Computed values

We ran an optimally tuned hybrid (PBE-based) on (As4SeS2)(As4S3)2 (space group P-1) and found that its tuned share of exact exchange at short range is 30.7 % and its spread of the Wannier function that it's tuned on is 4.22 Å².
When Al2AsP (space group P-4m2) is calculated with an optimally tuned hybrid (PBE-based), the tuned share of exact exchange at short range is 31.4 % and the spread of the Wannier function that it's tuned on is 2.90 Å².
We ran an optimally tuned hybrid (PBE-based) on Cs2GeTeSe2 (space group C2/m) and found that its tuned share of exact exchange at short range is 36.6 % and its spread of the Wannier function that it's tuned on is 2.77 Å².
We ran an optimally tuned hybrid (PBE-based) on MgZn2Te3 (magnesium zinc telluride) (space group I-4m2) and found that its tuned share of exact exchange at short range is 38.2 % and its spread of the Wannier function that it's tuned on is 2.88 Å².
When AlSbO3 (space group R-3) is calculated with an optimally tuned hybrid (PBE-based), the tuned share of exact exchange at short range is 28.3 % and the spread of the Wannier function that it's tuned on is 0.94 Å².
We ran an optimally tuned hybrid (PBE-based) on Sr3SnS (strontium tin sulfide) (space group Pnma) and found that its tuned share of exact exchange at short range is 22.2 % and its spread of the Wannier function that it's tuned on is 6.74 Å².
We ran an optimally tuned hybrid (PBE-based) on Hg2AgYCaSrO6 (space group P2_1/m) and found that its tuned share of exact exchange at short range is 26.1 % and its spread of the Wannier function that it's tuned on is 1.21 Å².
We ran an optimally tuned hybrid (PBE-based) on kesterite ZnAg2GeS4 (space group I-4) and found that its tuned share of exact exchange at short range is 27.3 % and its spread of the Wannier function that it's tuned on is 2.17 Å².
When Mg4HfTi3N8 (space group C2/m) is calculated with an optimally tuned hybrid (PBE-based), the tuned share of exact exchange at short range is 16.2 % and the spread of the Wannier function that it's tuned on is 1.76 Å².
When Na2LiBiO4 (sodium lithium bismuth oxide) (space group P2/c) is calculated with an optimally tuned hybrid (PBE-based), the tuned share of exact exchange at short range is 24.0 % and the spread of the Wannier function that it's tuned on is 0.92 Å².
When RbLuO2 (space group R-3m) is calculated with an optimally tuned hybrid (PBE-based), the tuned share of exact exchange at short range is 27.2 % and the spread of the Wannier function that it's tuned on is 1.30 Å².
We ran an optimally tuned hybrid (PBE-based) on NiAs-type barium oxide (space group P6_3/mmc) and found that its tuned share of exact exchange at short range is 22.6 % and its spread of the Wannier function that it's tuned on is 1.77 Å².
We ran an optimally tuned hybrid (PBE-based) on CuCdGaS3 (copper cadmium gallium sulfide) (space group Cm) and found that its tuned share of exact exchange at short range is 26.2 % and its spread of the Wannier function that it's tuned on is 0.79 Å².
We ran an optimally tuned hybrid (PBE-based) on GeSCl2 (space group Pna21) and found that its tuned share of exact exchange at short range is 32.0 % and its spread of the Wannier function that it's tuned on is 1.74 Å².
When TaAg3Te3Se (space group Pmn2_1) is calculated with an optimally tuned hybrid (PBE-based), the tuned share of exact exchange at short range is 27.1 % and the spread of the Wannier function that it's tuned on is 3.74 Å².
We ran an optimally tuned hybrid (PBE-based) on Li3Ti3Ta5Ir8Si8 (space group Amm2) and found that its tuned share of exact exchange at short range is 9.7 % and its spread of the Wannier function that it's tuned on is 2.55 Å².
We ran an optimally tuned hybrid (PBE-based) on ScH2Br (space group R-3m) and found that its tuned share of exact exchange at short range is 26.5 % and its spread of the Wannier function that it's tuned on is 1.72 Å².
We ran an optimally tuned hybrid (PBE-based) on Be2Lu2SiO7 (space group P-42_1m) and found that its tuned share of exact exchange at short range is 30.7 % and its spread of the Wannier function that it's tuned on is 1.06 Å².
When Pb3MgSe4 (space group R-3m) is calculated with an optimally tuned hybrid (PBE-based), the tuned share of exact exchange at short range is 23.5 % and the spread of the Wannier function that it's tuned on is 5.03 Å².
We ran an optimally tuned hybrid (PBE-based) on BiGeTe3 (space group C2/m) and found that its tuned share of exact exchange at short range is 23.3 % and its spread of the Wannier function that it's tuned on is 4.69 Å².
When BaMg2Sb2 (space group P-3m1) is calculated with an optimally tuned hybrid (PBE-based), the tuned share of exact exchange at short range is 31.2 % and the spread of the Wannier function that it's tuned on is 4.25 Å².
When B3AsP2 (space group P3m1) is calculated with an optimally tuned hybrid (PBE-based), the tuned share of exact exchange at short range is 26.9 % and the spread of the Wannier function that it's tuned on is 3.07 Å².
We ran an optimally tuned hybrid (PBE-based) on Ba4Pt2HfTiO12 (space group R-3m) and found that its tuned share of exact exchange at short range is 20.6 % and its spread of the Wannier function that it's tuned on is 1.48 Å².
We ran an optimally tuned hybrid (PBE-based) on LiAgZnGeO4 (space group Pc) and found that its tuned share of exact exchange at short range is 42.3 % and its spread of the Wannier function that it's tuned on is 0.76 Å².
When Sr3AlB3O9 (space group R-3) is calculated with an optimally tuned hybrid (PBE-based), the tuned share of exact exchange at short range is 32.9 % and the spread of the Wannier function that it's tuned on is 2.75 Å².
When 3R-copper aluminum oxide is calculated with an optimally tuned hybrid (PBE-based), the tuned share of exact exchange at short range is 26.0 % and the spread of the Wannier function that it's tuned on is 0.91 Å².
We ran an optimally tuned hybrid (PBE-based) on rutile-type zirconia and found that its tuned share of exact exchange at short range is 25.4 % and its spread of the Wannier function that it's tuned on is 1.12 Å².
We ran an optimally tuned hybrid (PBE-based) on TlGaO2(OH)2 (space group P21/m) and found that its tuned share of exact exchange at short range is 23.2 % and its spread of the Wannier function that it's tuned on is 1.17 Å².
When WAcO4Cl (space group C2/m) is calculated with an optimally tuned hybrid (PBE-based), the tuned share of exact exchange at short range is 49.4 % and the spread of the Wannier function that it's tuned on is 1.42 Å².
We ran an optimally tuned hybrid (PBE-based) on VK2SbSe2S3 (space group Ama2) and found that its tuned share of exact exchange at short range is 32.3 % and its spread of the Wannier function that it's tuned on is 2.18 Å².
We ran an optimally tuned hybrid (PBE-based) on TlSbO3 (space group R3m) and found that its tuned share of exact exchange at short range is 45.2 % and its spread of the Wannier function that it's tuned on is 2.38 Å².
When GaAlP2 (gallium aluminum phosphide) (space group Pmc2_1) is calculated with an optimally tuned hybrid (PBE-based), the tuned share of exact exchange at short range is 26.4 % and the spread of the Wannier function that it's tuned on is 2.65 Å².